Calculated properties

crystal	symmetry	system	method	remark	result
WSnS$_2$Se$_2$	P-6m2	Sn-site Pb (PbSn), 1/4 substitution	LDA	-	density of states within about 0.4 eV of the Fermi level 0.338 states/eV per atom
intermetallic Ni$_5$Al$_3$	Pbam	(100) facet, 4.9 Å thick	PBEsol	-	work function 4.56 eV
magnesium hafnium tin oxide Mg$_4$HfSnO$_8$	F-43m	-	r2SCAN	-	lattice constant a 8.588 Å
ordered In$_{0.6}$Ga$_{0.4}$P	Imm2	(010) facet, 10.1 Å thick	PBEsol	-	surface energy 0.74 J/m²
Al$_2$NP	Pmc2$_1$	N-site O (ON), 1/16 substitution	HSE06	-	computed widest gap near the Fermi level 1.230 eV; computed gap between filled and empty levels 0.000 eV
intermetallic Nb$_3$Ni$_2$	I4/mmm	-	rev-vdW-DF2	doubtful: it includes the strain energy of another functional's geometry	energy of formation -0.12 eV per atom
intermetallic TiIr$_8$	I4/mmm	(110) facet, 11.5 Å thick	r2SCAN	-	work function 5.26 eV
Ca$_3$AsP$_2$	P-62m	As-site Si (SiAs), 1/6 substitution	HSE06	doubtful	net spin moment of the cell 0.500 μB; largest spin moment on one atom 0.107 μB
ordered SnS$_{1.5}$Se$_{0.25}$Te$_{0.25}$	P3m1	neutral Se on the Sn site (SeSn) (site 4 of 4), 36-atom cell, μ$_i$ = μ$_i$(pure element)	r2SCAN+rVV10	doubtful: it includes the strain energy of another functional's geometry	defect formation energy 2.70 eV
intermetallic TaRhAl$_2$	P4/mmm	(110) facet, 8.3 Å thick	r2SCAN	-	work function 4.41 eV
zirconium niobium molybdenum nitride ZrNb$_2$MoN$_4$	P3m1	neutral missing N atom (VN) (next to 3 Mo and 3 Nb), simulation box of 32 atoms	r2SCAN	-	mean outward shift of the defect site's first shell of neighbours -0.019 Å; largest shift of a host atom 0.075 Å
intermetallic Ti$_2$TaIr	P4/mmm	(110) facet, 8.7 Å thick	WC	doubtful: it includes the strain energy of another functional's geometry	surface energy 2.33 J/m²
Zr4Se7S	R3m	-	r2SCAN	-	bulk modulus 40 GPa
RuSbAs	P2$_1$/c	-	PBEsol	without LO-TO splitting	top optical phonon 270 cm⁻¹
intermetallic Ag$_2$Sn	I4/mmm	(100) facet, 3.6 Å thick	r2SCAN	-	surface energy 0.69 J/m²
magnesium platinum silicide Mg$_2$Pt$_3$Si	R-3m	neutral missing Mg atom (VMg), 24-atom cell, μ$_i$ = μ$_i$(pure element)	rSCAN	doubtful: it includes the strain energy of another functional's geometry	defect formation energy 1.84 eV